According to DFT-r2SCAN, TiMo₄ (C2/m) (under biaxial strain of +2% in the (010) plane) has a longest center-to-vertex distance in the Ti coordination polyhedron of 2.831 Å and a (010) out-of-plane strain of -1.899 %.
At the SevenNet-0 (machine-learned potential) level, MnPtTe (R3m) shows a C44 of 6.38 GPa, a highest Γ-point phonon frequency of the simulation cell of 158.5 1/cm, a Poisson's ratio (Voigt–Reuss–Hill average) of 0.475, a longitudinal wave velocity of the polycrystalline aggregate of 3.217 km/s, a transverse elastic wave velocity in the polycrystal of 0.702 km/s and an elastic-constant Debye temperature TD of 86.72 K.
According to DFT-PBEsol, Rb2TiWN4 (I-4) (+1% biaxial strain in the (001) plane) has an effective mass of electrons of 0.57 m₀.
According to DFT-HSE06, Na₂AgBi₃ZrS₈ (C2/m) has a computed E_gap of 1.82 eV.
At the revTPSS level, HgZn₅S₅Se (P3m1) ([0001] axis strained uniaxially by -2.4%) shows a computed minimum direct energy gap of 1.239 eV.
According to vdW-DF3-opt2, Rb₂GeBr₂I₂ (I4/mmm) has a C13 of 6.72 GPa, a C33 of 33.38 GPa, a C44 of 2.63 GPa, a Poisson's ratio (Voigt–Reuss–Hill average) of 0.323, a longitudinal wave velocity of the polycrystalline aggregate of 2.594 km/s and a transverse elastic wave velocity in the polycrystal of 1.327 km/s.
At the DFT-r2SCAN level, PdAuAl₂ (P-3m1) shows a formation enthalpy of -0.50 eV atom⁻¹.
At the DFT-HSE06 level, Sr₃MgFe₂O₉ (P3m1) shows a computed minimum direct energy gap of 1.683 eV and a maximum local spin moment of 2.755 μ_B.
According to r2SCAN+D3(BJ), Ga₈Te₃Se₅ (P3m1) (under biaxial strain of +3% in the (0001) plane) has a strain energy of 15.25 meV atom⁻¹ and an average in-plane stress (tensile positive) of 2.974 GPa.
According to MACE-MPA-0 (machine-learned potential), Ti₅C₄O (R-3m) has a mean atomic volume of 10.2 Å3/atom.
At the DFT-HSE06 level, Sr2Pb3O8 (C2/m) (on the lattice of Sr2Sn3O8) shows a computed minimum direct energy gap of 3.156 eV.
At the DFT-r2SCAN level, Sn₃Si₃N₈ (Pm) shows an effective mass of electrons of 0.31 m₀.